{"compound": "Y2Cu2In", "space_group": "Immm, orthorhombic", "system": "lattice parameters set to Y2Ir2In values", "method": "r²SCAN+D3(BJ)", "near-Fermi-level density of states (DOS, window half-width ≈ 0.2 eV) [states/eV per atom]": 0.717}